formula & symmetry & case & functional & result \\
\hline
monoclinic Be2ZnSe3 (010) & Cc & film 11.3 angstroms in thickness & DFT (LDA) & CBM depth below vacuum 3.28 eV \\
hexagonal AuCu5 (10-10) & P-62m & film 7.8 angstroms in thickness & DFT (r2SCAN) & vacuum work function 4.41 eV \\